Calculated properties

Ta3Hf2MnSb2 (space group Pm) by vdW-DF (remark: doubtful: it includes the strain energy of another functional's geometry) → energy of mixing from Ta3Mn3Sb2 and Ta3Hf3Sb2 in the Pmm2 structure -24.68 meV/atom
MgZn5O6 (space group Cm), Fe substituting for Zn (site 3 of 5), 20% Fe by DFT (PBE) (remark: doubtful: the moment doesn't fit the electron count, so bands are partly filled on this k-mesh) → net spin moment of the cell 4.178 μB, largest spin moment on one atom 3.267 μB